When B2 LuAu (space group Pm-3m) is calculated with r²SCAN, the density is 14.36 g/cm³, the energy above competing phases is 17 meV/atom, the cohesive energy is 4.79 eV/atom and the states at Fermi level is 0.451 per eV per atom. When the (013) face of HfZr7 (space group #71) is calculated with r²SCAN, the surface energy is 1.92 J/m². We ran vdW-DF3-opt2 on Sb3Te2 (space group #166) and found that its net magnetic moment is 0.00 μB per atom. We ran r2SCAN+rVV10 on the (100) face of Mn2Pd5Sn (space group #55) and found that its surface energy is 1.82 J/m². We ran r²SCAN on the (001) face of Bi4O4Se3 (space group #8) (remark: may be polar) and found that its surface energy is 0.44 J/m². We ran r²SCAN on Ti3CuO (space group Cmcm) and found that its shear modulus is 94 GPa and its Young's modulus is 239 GPa. When LiTi3N2 (space group #194) is calculated with r²SCAN, the formation energy is -1.23 eV per atom. We ran r2SCAN+rVV10 on the (110) face of Li3YIn4 (space group #229) and found that its surface energy is 0.78 J/m². When rhombohedral CuScO2 is calculated with HSE06 with independent particles, the Abbe number on HSE06's bands is 16.2, the electronic permittivity by independent particles on HSE06's bands is 4.36 and the absorption coefficient at 193 nm on HSE06's bands is 51.88 per μm. We ran derived from AMSET without the carriers' screening of phonons (r2SCAN's bands fitted to HSE06's, with spin-orbit coupling), and from the phonons' Boltzmann equation (r2SCAN+rVV10) on CdInAlTe4 (space group #82) and found that its peak figure of merit with electrons at 900 K for the lattice scaled from 300 K is 0.96. We ran r²SCAN on TaGe (space group #198) and found that its bulk modulus is 188 GPa. When Cu2MgSiSe4 (space group #31) is calculated with r²SCAN, the bulk modulus is 65 GPa. When ZnAlAsSe (space group Cc) is calculated with r2SCAN+rVV10, the net magnetic moment is 0.00 μB per atom. When HfZrCO (space group R3m) is calculated with r²SCAN, the density is 9.97 g/cm³, the energy above competing phases is 79 meV/atom and the states at Fermi level is 0.25 per eV per atom. When HoRh3Si7 (space group R-3c) is calculated with r2SCAN+rVV10, the density is 6.80 g/cm³, the energy above competing phases is -6 meV/atom and the states at Fermi level is 0.12 per eV per atom. When SrNiAs2 (space group #63) is calculated with r2SCAN+rVV10, the volume is 19.7 Å³ per atom. When niter (KNO3) is calculated with r2SCAN+rVV10, the shear modulus is 10 GPa and the Young's modulus is 27 GPa. Measurements on it find a shear modulus of 7.17 GPa and a Young's modulus of 18.9 GPa. We ran HSE on GaAlAsP (space group #24) and found that its formation energy is -0.57 eV per atom. We ran r²SCAN on CaY2Te4 (space group C2/m) and found that its bulk modulus is 30 GPa. When FePt8 (space group I4/mmm) is calculated with r²SCAN, the resistivity times mean free path is 7.4 10⁻¹⁶ Ω m², the resistivity times mean free path, along the best axis is 6.9 10⁻¹⁶ Ω m², the resistivity times mean free path, along the worst axis is 7.7 10⁻¹⁶ Ω m² and the spin polarisation of the current, negative for the minority spin is 14 %. We ran r²SCAN on Sc5Ag2Si8 (space group Imm2) and found that its density is 4.22 g/cm³, its energy above competing phases is 166 meV/atom, its cohesive energy is 4.63 eV/atom and its states at Fermi level is 0.45 per eV per atom. We ran r²SCAN on Y2BeO4 (space group #62) and found that its shear modulus is 64 GPa and its Young's modulus is 163 GPa. When Mg2Pd3Au (space group #65) is calculated with r²SCAN, the formation energy is -0.61 eV per atom. When Ti2V3C4 (space group #12) is calculated with r²SCAN, the spread of the superconducting gap over the Fermi surface in r2SCAN is 166 %, the coherence length without defects in r2SCAN is 330 nm, the London penetration depth without defects in r2SCAN is 77 nm, the product of λ and the phonons' mean square energy in r2SCAN is 974 meV² and the logarithmic mean energy of the phonons that couple in r2SCAN is 37.2 meV. We ran r²SCAN on Ag2SiO3 (space group P212121) and found that its lattice thermal conductivity in r2SCAN at 300 K in the best direction is 1.98 W/(m K). We ran r2SCAN, intrinsic part, bands filled at 300 K on Ti3PtC (space group #167) and found that its spin Hall conductivity in r2SCAN with the spin along its own flow is 202 ħ/e S/cm and its spin Hall conductivity in r2SCAN is 102 ħ/e S/cm. When CsBaCoF6 (space group #216) is calculated with r2SCAN+U, of the electrons alone, at long wavelengths, the birefringence is 0.000 and the refractive index is 1.568. When RuIrO4 (space group Cmmm) is calculated with r²SCAN, the largest atomic moment is 0.50 μB, the magnetisation is 0.00 T, the size of the spin polarisation at Fermi level is 0.00 % and the lead of parallel spins over the best other order is -16 meV per magnetic atom. We ran r²SCAN on Fe6AlGe (space group P4/mmm) and found that its density is 7.45 g/cm³, its energy above competing phases is 32 meV/atom, its cohesive energy is 4.53 eV/atom and its states at Fermi level is 0.55 per eV per atom. When K3SbSe4 (space group #161) is calculated with DD-r2SCANH with spin-orbit coupling, the computed band gap is 3.09 eV. We ran r2SCAN+rVV10 on the (110) face of Cu2GaAlS4 (space group #82) and found that its surface energy is 0.75 J/m². We ran r²SCAN on ZnAl2 (space group #164) and found that its phonon-limited resistivity at 300 K along the best direction in r2SCAN, with any correction for spin-orbit coupling is 3.43 μΩ cm.